DFT results

compound	case	method	remark	result
the reaction Ru(cymene)(tmm)* → Ru(tmm)* + cymene* on Ru(0001)	cymene: p-cymene, tmm: trimethylenemethane	r2SCAN+rVV10//rev-vdW-DF2	this method puts whole depositions too far uphill	ΔE_rxn (species adsorbed separately) -3.27 eV
step in which adsorbed CH₃C(O)O and adsorbed O react to give adsorbed CH₂C(O)O and adsorbed OH on Mo(111)	-	r2SCAN+rVV10//rev-vdW-DF2	not checked against measurements	ΔE_rxn (species adsorbed separately) 0.22 eV
amorphous SiO₂ with 4.1 OH/nm²	reaction [C5H9O2]* + Hf(NMe2)4 → NMe2* + [C5H9O2]Hf(NMe2)3 (Hf(NMe2)4 = tetrakis(dimethylamido)hafnium) at a full inhibitor layer of pivalic acid (bound by tBuCOOH + OH* → C5H9O2* + H2O; 2.8 per nm²), less one molecule per cell,, 1.45 nm² cell	optB88-vdW//r2SCAN+rVV10	not checked against measurements; one patch of a glass that a learned potential made; the separated products may be too high; the slab has a lower form	ΔE_rxn (separated reactants → separated products) -0.55 eV